AM05 gives a neutral Ag antisite on the Sb site in tetragonal Ag2LiSbS4 in I-4, No. 82 (32-atom cell, from the pure elements) (remark: doubtful: it includes the strain energy of another functional's geometry) a formation energy of 2.9 eV.
SG4 predicts that a neutral Ru vacancy in NbMo2RuN4 in P3m1 (32-atom cell, from the pure elements) has a formation energy of -2.1 eV.
DFT-PBEsol predicts that a neutral O monovacancy in cubic TaMgSrBaO6 in F-43m, No. 216 (40-atom cell, from the pure elements) has a formation energy of -0.1 eV.
DFT-r2SCAN predicts that a neutral Rh monovacancy in tetragonal RhSrGeSi2 in I4mm, No. 107 (25-atom cell, from the pure elements) has a formation energy of 3.2 eV.
DFT-r2SCAN gives a neutral Rh antisite on the Hf site (next to 9 Hf and 4 Rh) in tetragonal CuRhHf4 in P4/mmm, No. 123 (24-atom cell, from the pure elements) a formation energy of 0.2 eV.
DFT-PBEsol gives a neutral Bi antisite on the Au site in rhombohedral Bi2AuPd3Sb6 in R-3, No. 148 (48-atom cell, from the pure elements) a formation energy of 0.9 eV.
PET-OMat-S+D3(BJ) (machine-learned potential) predicts that a neutral In monovacancy (site 6 of 6) in rhombohedral Al2In6P7Sb in R3m, No. 160 (48-atom cell, from the pure elements) has a formation energy of 3.7 eV.
PET-OMat-S (machine-learned potential) predicts that a neutral Ti monovacancy in tetragonal Ti4GeSi in P4/mcc, No. 124 (24-atom cell, from the pure elements) has a formation energy of 3.2 eV.
rMS-RPBEl gives a neutral La monovacancy in tetragonal RhLaAsO in P4/nmm, No. 129 (32-atom cell, from the pure elements) (remark: doubtful: it includes the strain energy of another functional's geometry) a formation energy of 5.6 eV.
DFT-r2SCAN predicts that a neutral Co monovacancy (site 3 of 4) in orthorhombic Pt2Co4TaTi in Pmm2, No. 25 (32-atom cell, from the pure elements) (remark: doubtful) has a formation energy of 2.1 eV.
DFT-r2SCAN gives a neutral Ge vacancy (site 9 of 11) in SnGe15 in Amm2 (32-atom cell, Sn-rich) (remark: doubtful) a formation energy of 2.7 eV.
BEEF-vdW gives the neutral B interstitial in tetragonal Ga3NiSr in I4mm, No. 107 (25-atom cell, from the pure elements) (remark: doubtful: it includes the strain energy of another functional's geometry) a formation energy of 1.7 eV.